{"compound": "fluorite-type Al2Cu", "method": "r2SCAN", "unscreened plasma energy of free electrons [eV]": 8.18, "lowest plasmon [eV]": 1.93, "width of clear window above plasmon [eV]": 0.00, "sunlight absorbed by an opaque piece [%]": 29, "daylight through a 10 nm film [%]": 45, "mean interband ε2 from 800 to 2500 nm": 8.4}
{"compound": "GaIn7", "space_group": "No. 225", "method": "r2SCAN", "unscreened plasma energy of free electrons [eV]": 9.83, "lowest plasmon [eV]": 11.29, "plasmonic quality −ε1/ε2 at 633 nm": 2.6, "sunlight absorbed by an opaque piece [%]": 10, "daylight through a 10 nm film [%]": 13, "mean interband ε2 from 800 to 2500 nm": 34}
{"compound": "ReHo2C2", "space_group": "No. 62", "method": "r2SCAN", "unscreened plasma energy of free electrons [eV]": 2.61, "least unscreened plasma energy over polarisations [eV]": 2.27, "lowest plasmon [eV]": 17.87, "sunlight absorbed by an opaque piece [%]": 54, "daylight through a 10 nm film [%]": 32, "width of hyperbolic range [eV]": 0.00}
{"compound": "Cu3PtBa4", "space_group": "No. 25", "method": "r2SCAN", "unscreened plasma energy of free electrons [eV]": 3.10, "least unscreened plasma energy over polarisations [eV]": 2.07, "lowest plasmon [eV]": 6.23, "plasmonic quality −ε1/ε2 at 633 nm": 0.28, "sunlight absorbed by an opaque piece [%]": 49, "daylight through a 10 nm film [%]": 42}
{"compound": "PdRu4Sc5", "space_group": "No. 123", "method": "r2SCAN", "unscreened plasma energy of free electrons [eV]": 5.54, "least unscreened plasma energy over polarisations [eV]": 5.30, "lowest plasmon [eV]": 11.01, "sunlight absorbed by an opaque piece [%]": 42, "daylight through a 10 nm film [%]": 34, "width of hyperbolic range [eV]": 0.00}
{"compound": "Sn3Rh2NiSc3", "space_group": "No. 189", "method": "r2SCAN", "unscreened plasma energy of free electrons [eV]": 3.18, "least unscreened plasma energy over polarisations [eV]": 2.11, "lowest plasmon [eV]": 15.25, "sunlight absorbed by an opaque piece [%]": 47, "daylight through a 10 nm film [%]": 23, "width of hyperbolic range [eV]": 0.39}
{"compound": "Cu2AcYGe2", "space_group": "No. 164", "method": "r2SCAN", "unscreened plasma energy of free electrons [eV]": 2.47, "least unscreened plasma energy over polarisations [eV]": 1.68, "lowest plasmon [eV]": 13.53, "plasmonic quality −ε1/ε2 at 633 nm": 0.06, "sunlight absorbed by an opaque piece [%]": 51, "daylight through a 10 nm film [%]": 33}
{"compound": "Zn7Au4La3", "space_group": "No. 12", "method": "r2SCAN", "unscreened plasma energy of free electrons [eV]": 3.41, "least unscreened plasma energy over polarisations [eV]": 2.68, "lowest plasmon [eV]": 12.49, "plasmonic quality −ε1/ε2 at 633 nm": 0.47, "sunlight absorbed by an opaque piece [%]": 34, "daylight through a 10 nm film [%]": 25}
{"compound": "SnTi2", "space_group": "No. 63", "method": "r2SCAN", "unscreened plasma energy of free electrons [eV]": 2.26, "least unscreened plasma energy over polarisations [eV]": 1.89, "lowest plasmon [eV]": 16.32, "sunlight absorbed by an opaque piece [%]": 46, "daylight through a 10 nm film [%]": 24, "width of hyperbolic range [eV]": 0.00}
{"compound": "MgTiNiRh", "space_group": "F-43m", "method": "r2SCAN", "unscreened plasma energy of free electrons [eV]": 4.39, "lowest plasmon [eV]": 9.96, "sunlight absorbed by an opaque piece [%]": 44, "daylight through a 10 nm film [%]": 25, "mean interband ε2 from 800 to 2500 nm": 32}
{"compound": "Ir2MnTi3", "space_group": "No. 123", "method": "r2SCAN", "unscreened plasma energy of free electrons [eV]": 3.87, "least unscreened plasma energy over polarisations [eV]": 2.56, "lowest plasmon [eV]": 13.27, "sunlight absorbed by an opaque piece [%]": 43, "daylight through a 10 nm film [%]": 14, "width of hyperbolic range [eV]": 0.00}
{"compound": "Ga4Mg5", "space_group": "No. 12", "method": "r2SCAN", "unscreened plasma energy of free electrons [eV]": 5.81, "least unscreened plasma energy over polarisations [eV]": 4.71, "lowest plasmon [eV]": 12.84, "plasmonic quality −ε1/ε2 at 633 nm": 0.20, "sunlight absorbed by an opaque piece [%]": 29, "daylight through a 10 nm film [%]": 12}